Si(OH)3–CH3 + F⁻(aq) (Si–C cleavage, low-k OSG cluster model), no further explicit waters, etchant at 1 mol/L, associative path | ωB97M-V/SMD//B3LYP-D4 (remark: this method missed its lab check; with so few waters the separated reactants lie too high, so the etchant seems too reactive) | electronic energy of the entrance-channel complex relative to the separated-reactant asymptote -54.0 kJ mol⁻¹ | TS1 electronic energy relative to the free reactants (Si-F bond forms) -39.9 kJ mol⁻¹ | electronic energy of the adduct intermediate relative to the separated reactants -60.7 kJ mol⁻¹ | electronic energy of TS2 (Si-C bond cleavage and H transfer) relative to the separated reactants 61.0 kJ mol⁻¹ | electronic energy of the product complex relative to the isolated reactants -136.0 kJ mol⁻¹
cleavage of Hf–O in Hf(OH)3–OY(OH)2(H2O) by H2O2 (aq., O–O intact), doped or mixed HfO2 cluster model, 3 further explicit waters, etchant at 1 mol/L, a path on which the metal first binds the new group | ωB97M-V/SMD//B3LYP-D4 (remark: this method missed its lab check; includes the metal's uptake of water; the metal may hold too few waters; forms with a further bridge, which can be much lower, were left out) | electronic energy of the entrance-channel complex relative to the separated-reactant asymptote -182.8 kJ mol⁻¹ | electronic energy change from the isolated reactants to the first TS (hafnium–oxygen bond formation and hydrogen transfer) -155.8 kJ mol⁻¹ | electronic energy of the 1st intermediate (target bond intact, non-water ligand added to the metal) minus the sum of the electronic energies of the isolated reactants -196.3 kJ mol⁻¹ | E_el(TS2, 2 H transfers) − E_el(separated reactants) -163.4 kJ mol⁻¹ | electronic energy, with respect to the isolated reactants, of the second intermediate with the bond unbroken and a new group other than H2O bound to the metal centre -200.7 kJ mol⁻¹ | electronic energy of TS3 (Hf-O bond cleavage) relative to the separated reactants -137.4 kJ mol⁻¹
cleavage of the Ge–Ge bond in the Ge cluster model Ge(GeH3)(OH)2-GeH3 by aqueous HF2⁻, 2 further explicit waters, etchant at 1 mol/L, direct path with no adduct | ωB97M-V/SMD//B3LYP-D4 (remark: this method missed its lab check) | electronic energy of the entrance-channel complex relative to the separated-reactant asymptote -38.6 kJ mol⁻¹ | electronic energy of the first transition state relative to the separated reactants (Ge-F forms and Ge-Ge breaks) 56.3 kJ/mol | electronic energy of the post-cleavage intermediate (new group on the central atom) minus the sum of the electronic energies of the isolated reactants 49.5 kJ mol⁻¹ | E_el(TS2, 3 H transfers) − E_el(separated reactants) 85.2 kJ mol⁻¹ | electronic energy of the product complex relative to the isolated reactants -69.0 kJ mol⁻¹
the aqueous cleavage of the Ti-O bond of Ti(OH)3-OTi(OH)3 (a cluster model of TiO2) by HF2⁻ with NH4⁺, 3 further explicit waters, etchant at 1 mol/L, its parts already together, a path on which the metal first binds the new group | ωB97M-V/SMD//B3LYP-D4 (remark: this method missed its lab check; includes the metal's uptake of water; the metal may hold too few waters; forms with a further bridge, which can be much lower, were left out) | electronic energy of the entrance-channel complex relative to the separated-reactant asymptote -92.6 kJ mol⁻¹ | electronic energy change from the isolated reactants to the first TS (titanium–fluorine bond formation and hydrogen transfer) -78.6 kJ mol⁻¹ | electronic energy of the 1st intermediate (target bond intact, non-water ligand added to the metal) minus the sum of the electronic energies of the isolated reactants -130.4 kJ mol⁻¹ | TS2 electronic energy referenced to the free reactants (Ti-F bond-forming step) -115.1 kJ mol⁻¹ | electronic energy of TS3 (H transfer) relative to the separated reactants -94.0 kJ mol⁻¹
aqueous cleavage of the Si-O bond of Si(CH3)2-O in the ring Si(CH3)2O(SiH2O)3 (a cluster model of a low-k organosilicate) by F⁻, 3 further explicit waters, etchant at 1 mol/L, associative path | ωB97M-V/SMD//B3LYP-D4 (remark: this method missed its lab check) | electronic energy of the entrance-channel complex relative to the separated-reactant asymptote -32.2 kJ mol⁻¹ | TS1 electronic energy relative to the free reactants (Si-F bond forms) -7.1 kJ mol⁻¹ | electronic energy of the adduct intermediate relative to the separated reactants -16.5 kJ mol⁻¹ | TS2 electronic energy (Si-O bond breaks, vs. free reactants) 2.2 kJ mol⁻¹ | electronic energy of the product complex relative to the isolated reactants -14.6 kJ mol⁻¹
the aqueous cleavage of the Si-N bond of Si(CH3)3-NHSiH3 (a cluster model of SiCN) by H3PO4 with H3O⁺, 3 further explicit waters, etchant at 1 mol/L, its parts already together, direct path with no adduct | ωB97M-V/SMD//B3LYP-D4 (remark: this method missed its lab check) | electronic energy of the entrance-channel complex relative to the separated-reactant asymptote -79.4 kJ mol⁻¹ | electronic energy of the transition state relative to the separated reactants, Si-O forms, Si-N breaks and H transfer -50.9 kJ mol⁻¹ | electronic energy of the product complex relative to the isolated reactants -128.5 kJ mol⁻¹
the aqueous oxidation of the Si-Ge bond of Si(GeH3)2(OH)-GeH3 (a cluster model of SiGe) by H2O2 with HF, 3 further explicit waters, etchant at 1 mol/L, its parts already together, multistep oxidation | ωB97M-V/SMD//B3LYP-D4 (remark: this method missed its lab check) | electronic energy of the entrance-channel complex relative to the separated-reactant asymptote -34.7 kJ mol⁻¹ | electronic energy of the first transition structure (Si–O formation accompanied by 2 H transfers) measured from the reactants at infinite separation 40.7 kJ mol⁻¹ | electronic energy of the adduct intermediate relative to the separated reactants -6.0 kJ mol⁻¹ | electronic energy of the product complex relative to the isolated reactants -494.0 kJ mol⁻¹
the aqueous cleavage of the Sn-N bond of SnF3-NHSn(OH)3 (a cluster model of the oxidised surface of a nitride of Sn) by OH⁻, 3 further explicit waters, etchant at 1 mol/L, hydrolysis | ωB97M-V/SMD//B3LYP-D4 (remark: this method missed its lab check; includes the metal's uptake of water; the metal may hold too few waters; forms with a further bridge, which can be much lower, were left out) | electronic energy of the entrance-channel complex relative to the separated-reactant asymptote -349.0 kJ mol⁻¹ | electronic energy of the product complex relative to the isolated reactants -339.9 kJ mol⁻¹
joint attack of HF and H3O⁺ on Si(OH)3-OAl(OH)2(H2O) (a cluster representing aluminum silicate) that breaks the Si–O bond in water, 3 further explicit waters, etchant at 1 mol/L, its parts already together, associative path | ωB97M-V/SMD//B3LYP-D4 (remark: this method missed its lab check; includes the metal's uptake of water; the metal may hold too few waters; forms with a further bridge, which can be much lower, were left out) | electronic energy of the entrance-channel complex relative to the separated-reactant asymptote -155.2 kJ mol⁻¹ | TS1 electronic energy relative to the free reactants (Si-F bond forms) -113.8 kJ mol⁻¹ | relative electronic energy of the first intermediate (adduct, separated reactants = 0) -127.1 kJ mol⁻¹ | E_el(TS2, 2 H transfers) − E_el(separated reactants) -98.9 kJ mol⁻¹ | relative electronic energy of the second intermediate (adduct, separated reactants set to zero) -150.7 kJ mol⁻¹
cleavage of the In-O bond of an In(OH)2(H2O)-OZn(OH)(H2O)2 model cluster (oxide of In, Ga, Zn or Sn, e.g. IGZO, ITO) by H3PO4 in water, 3 further explicit waters, etchant at 1 mol/L, a path on which the metal first binds the new group | ωB97M-V/SMD//B3LYP-D4 (remark: this method missed its lab check; includes the metal's uptake of water; the metal may hold too few waters; forms with a further bridge, which can be much lower, were left out) | electronic energy of the entrance-channel complex relative to the separated-reactant asymptote -150.0 kJ mol⁻¹ | TS1 electronic energy relative to the free reactants (In-O bond forms) -139.1 kJ mol⁻¹ | relative electronic energy of the intermediate with the bond uncleaved and a new ligand other than water at the metal center (separated reactants = 0) -169.4 kJ mol⁻¹ | electronic energy of TS2 (In-O bond cleavage and H transfer) relative to the separated reactants -126.7 kJ mol⁻¹ | electronic energy of the product complex relative to the isolated reactants -160.1 kJ mol⁻¹
HF-mediated Si–N bond cleavage in the SiF3-NHSiH3 cluster model of SiN_x in water, 6 further explicit waters, etchant at 1 mol/L, associative path | ωB97M-V/SMD//B3LYP-D4 (remark: this method missed its lab check) | electronic energy of the entrance-channel complex relative to the separated-reactant asymptote -22.4 kJ mol⁻¹ | electronic energy change from the isolated reactants to the first TS (silicon–fluorine bond formation and hydrogen transfer) -23.7 kJ mol⁻¹ | relative electronic energy of the first intermediate (adduct, separated reactants = 0) -84.1 kJ mol⁻¹ | TS2 electronic energy (H transfer, vs. free reactants) -59.4 kJ mol⁻¹ | relative electronic energy of the second intermediate (adduct, separated reactants set to zero) -92.2 kJ mol⁻¹ | electronic energy change from the separated reactants to the third transition state, in which a new Si–O bond is formed -71.3 kJ mol⁻¹
the aqueous cleavage of the Si-O bond of Si(OH)3-OGe(OH)3 (a cluster model of SiGe's oxide) by HF2⁻ with NH4⁺, 3 further explicit waters, etchant at 1 mol/L, its parts already together, associative path | ωB97M-V/SMD//B3LYP-D4 (remark: this method missed its lab check) | electronic energy of the entrance-channel complex relative to the separated-reactant asymptote -75.9 kJ mol⁻¹ | TS1 electronic energy relative to the free reactants (Si-F bond forms) -37.9 kJ mol⁻¹ | relative electronic energy of the first intermediate (adduct, separated reactants = 0) -64.8 kJ mol⁻¹ | TS2 electronic energy (H transfer, vs. free reactants) -58.9 kJ mol⁻¹ | relative electronic energy of the second intermediate (adduct, separated reactants set to zero) -60.1 kJ mol⁻¹ | electronic energy of TS3 (Si-O bond cleavage) relative to the separated reactants -58.6 kJ mol⁻¹
the aqueous cleavage of the Si-O bond of Si(OH)2F-OSi(OH)3 (a cluster model of SiO2) by F⁻, no further explicit waters, etchant at 1 mol/L, associative path | ωB97M-V/SMD//B3LYP-D4 (remark: this method missed its lab check; with so few waters the separated reactants lie too high, so the etchant seems too reactive) | electronic energy of the entrance-channel complex relative to the separated-reactant asymptote -99.4 kJ mol⁻¹ | TS1 electronic energy relative to the free reactants (Si-F bond forms) -94.1 kJ mol⁻¹ | electronic energy of the adduct intermediate relative to the separated reactants -121.1 kJ mol⁻¹ | electronic energy of TS2 (Si-O bond cleavage and H transfer) relative to the separated reactants -51.3 kJ mol⁻¹ | electronic energy of the product complex relative to the isolated reactants -79.0 kJ mol⁻¹
aqueous cleavage of the Si-Sb bond of SiF3-SbH2 (a cluster model of antimony-doped silicon) by water, 3 further explicit waters, in pure water, associative path | ωB97M-V/SMD//B3LYP-D4 (remark: this method missed its lab check) | electronic energy of the entrance-channel complex relative to the separated-reactant asymptote -18.7 kJ mol⁻¹ | electronic energy change from the isolated reactants to the first TS (silicon–oxygen bond formation and hydrogen transfer) 11.8 kJ mol⁻¹ | relative electronic energy of the first intermediate (adduct, separated reactants = 0) -37.5 kJ mol⁻¹ | TS2 electronic energy (Si-Sb bond breaks, vs. free reactants) 16.4 kJ mol⁻¹ | E_elec rel. to isolated reactants (2nd intermediate, bond broken, new group on centre) 7.7 kJ mol⁻¹ | ΔE_elec of the third TS (3 H transfers) relative to the isolated reactants 20.6 kJ mol⁻¹
Si-H bond cleavage in SiH(SiH3)2-H (Si cluster model) by aqueous HF, 6 further explicit waters, etchant at 1 mol/L, associative path | ωB97M-V/SMD//B3LYP-D4 (remark: this method missed its lab check) | electronic energy of the entrance-channel complex relative to the separated-reactant asymptote -24.2 kJ mol⁻¹ | electronic energy of the first transition structure (Si–F formation accompanied by 2 H transfers) measured from the reactants at infinite separation 20.4 kJ mol⁻¹ | electronic energy of the adduct intermediate relative to the separated reactants 10.9 kJ mol⁻¹ | electronic energy of TS2 (Si–H bond cleavage and H transfer) relative to separated reactants 31.7 kJ mol⁻¹ | electronic energy of the product complex relative to the isolated reactants -67.0 kJ mol⁻¹
the aqueous cleavage of the Si-O bond of Si(CH2CH2CF3)(CH3)2-OSiH3 (a cluster model of a silylated oxide or low-k film) by acid hydrolysis with H3O⁺, 3 further explicit waters, etchant at 1 mol/L, associative path | ωB97M-V/SMD//B3LYP-D4 (remark: this method missed its lab check; probably too high, as the hydronium must stay beside the bond) | electronic energy of the entrance-channel complex relative to the separated-reactant asymptote -32.4 kJ mol⁻¹ | electronic energy change from the isolated reactants to the first TS (silicon–oxygen bond formation and hydrogen transfer) 31.1 kJ mol⁻¹ | electronic energy of the adduct intermediate relative to the separated reactants 26.1 kJ mol⁻¹ | TS2 electronic energy (Si-O bond breaks, vs. free reactants) 27.7 kJ mol⁻¹ | electronic energy of the product complex relative to the isolated reactants -16.5 kJ mol⁻¹
splitting of the Si–Si linkage in SiH(SiH3)(OH)-SiH3 (a molecular model of silicon) by the combined action of HF and H3O⁺ in water, 3 further explicit waters, etchant at 1 mol/L, its parts already together, associative path | ωB97M-V/SMD//B3LYP-D4 (remark: this method missed its lab check) | electronic energy of the entrance-channel complex relative to the separated-reactant asymptote -38.4 kJ mol⁻¹ | electronic energy change from the isolated reactants to the first TS (silicon–fluorine bond formation and hydrogen transfer) 12.2 kJ mol⁻¹ | relative electronic energy of the first intermediate (adduct, separated reactants = 0) -6.4 kJ mol⁻¹ | TS2 electronic energy (H transfer, vs. free reactants) -6.6 kJ mol⁻¹ | relative electronic energy of the second intermediate (adduct, separated reactants set to zero) -47.6 kJ mol⁻¹ | electronic energy of the third transition state relative to the separated reactants (Si-Si breaks and 2 H transfers) 39.8 kJ/mol
aqueous Si(OSiH3)(OH)2-OSiH3 + H3PO4 reaction (Si–O cleavage, SiO2 cluster model), 1 further explicit water, etchant at 1 mol/L, associative path | ωB97M-V/SMD//B3LYP-D4 (remark: this method missed its lab check) | electronic energy of the entrance-channel complex relative to the separated-reactant asymptote -46.4 kJ mol⁻¹ | TS1 electronic energy relative to the free reactants (Si-O bond forms) -26.3 kJ mol⁻¹ | relative electronic energy of the first intermediate (adduct, separated reactants = 0) -27.6 kJ mol⁻¹ | TS2 electronic energy (H transfer, vs. free reactants) 9.6 kJ mol⁻¹ | relative electronic energy of the second intermediate (adduct, separated reactants set to zero) -10.9 kJ mol⁻¹ | electronic energy of TS3 (Si-O bond cleavage) relative to the separated reactants -6.6 kJ mol⁻¹
aqueous Si-N acid hydrolysis of Si(NH2)2(OH)-NHSiH3 (SiN cluster model) with H3O⁺, 1 further explicit water, etchant at 1 mol/L, associative path | ωB97M-V/SMD//B3LYP-D4 (remark: this method missed its lab check; with so few waters the separated reactants lie too high, so the etchant seems too reactive) | electronic energy of the entrance-channel complex relative to the separated-reactant asymptote -101.2 kJ mol⁻¹ | TS1 electronic energy relative to the free reactants (Si-O bond forms) -86.8 kJ mol⁻¹ | relative electronic energy of the first intermediate (adduct, separated reactants = 0) -102.6 kJ mol⁻¹ | E_el(TS2, 2 H transfers) − E_el(separated reactants) -69.0 kJ mol⁻¹ | relative electronic energy of the second intermediate (adduct, separated reactants set to zero) -168.4 kJ mol⁻¹ | ΔE_elec of the third TS (2 H transfers) relative to the isolated reactants -70.5 kJ mol⁻¹
HF-mediated Si–N bond cleavage in the Si(NH2)3-NH2 cluster model of SiN_x in water, 4 further explicit waters, etchant at 1 mol/L, associative path | ωB97M-V/SMD//B3LYP-D4 (remark: this method missed its lab check) | electronic energy of the entrance-channel complex relative to the separated-reactant asymptote -70.8 kJ mol⁻¹ | TS1 electronic energy relative to the free reactants (Si-F bond forms) -58.9 kJ mol⁻¹ | electronic energy of the adduct intermediate relative to the separated reactants -122.3 kJ mol⁻¹ | TS2 electronic energy (Si-N bond breaks, vs. free reactants) -88.5 kJ mol⁻¹ | electronic energy of the product complex relative to the isolated reactants -166.7 kJ mol⁻¹
OH⁻ attack on an InF2(H2O)-NHIn(OH)2(H2O) cluster representing InN with In–N bond rupture in aqueous medium, 3 further explicit waters, etchant at 1 mol/L, hydrolysis | ωB97M-V/SMD//B3LYP-D4 (remark: this method missed its lab check; includes the metal's uptake of water; the metal may hold too few waters; forms with a further bridge, which can be much lower, were left out) | electronic energy of the entrance-channel complex relative to the separated-reactant asymptote -165.8 kJ mol⁻¹ | classical barrier height for In–N bond rupture relative to separated reactants -103.3 kJ mol⁻¹ | electronic energy of the product complex relative to the isolated reactants -164.2 kJ mol⁻¹
Si–H oxidation in SiH(GeH3)2–H (SiGe model cluster) by ClO⁻(aq), 3 further explicit waters, etchant at 1 mol/L, multistep oxidation | ωB97M-V/SMD//B3LYP-D4 (remark: this method missed its lab check) | electronic energy of the entrance-channel complex relative to the separated-reactant asymptote -24.0 kJ mol⁻¹ | TS1 electronic energy relative to the free reactants (Si-O bond forms) -18.0 kJ mol⁻¹ | electronic energy of the adduct intermediate relative to the separated reactants -22.0 kJ mol⁻¹ | electronic energy of the second transition state relative to the separated reactants (H-O forms, Si-H breaks and O-Cl breaks) 41.9 kJ/mol | electronic energy of the product complex relative to the isolated reactants -443.7 kJ mol⁻¹
OH⁻ attack on a GeH2(SiH3)-SiH3 cluster representing SiGe with Ge–Si bond rupture in aqueous medium, 1 further explicit water, etchant at 1 mol/L, direct path with no adduct | ωB97M-V/SMD//B3LYP-D4 (remark: this method missed its lab check; with so few waters the separated reactants lie too high, so the etchant seems too reactive) | electronic energy of the entrance-channel complex relative to the separated-reactant asymptote -15.4 kJ mol⁻¹ | Ge–O-forming, Ge–Si-breaking TS1 electronic energy relative to separated reactants 42.8 kJ mol⁻¹ | electronic energy of the post-cleavage intermediate (new group on the central atom) minus the sum of the electronic energies of the isolated reactants 34.9 kJ mol⁻¹ | TS2 electronic energy (H transfer, vs. free reactants) 66.4 kJ mol⁻¹ | electronic energy of the product complex relative to the isolated reactants -14.4 kJ mol⁻¹
Si–B scission in SiH2(OH)–BH3⁻ by NH2O⁻ in aqueous solution (cluster model for boron-doped Si), 3 further explicit waters, etchant at 1 mol/L, direct path with no adduct | ωB97M-V/SMD//B3LYP-D4 (remark: this method missed its lab check; continuum solvation is poor at so high a charge) | electronic energy of the entrance-channel complex relative to the separated-reactant asymptote -43.7 kJ mol⁻¹ | ΔE_TS1 for H transfer vs. separated reactants 69.7 kJ mol⁻¹ | intermediate (bond intact) ΔE_el vs. infinitely separated reactants 8.2 kJ mol⁻¹ | electronic energy of the second transition state relative to the separated reactants (Si-O forms and Si-B breaks) 13.8 kJ/mol | electronic energy of the product complex relative to the isolated reactants -153.4 kJ mol⁻¹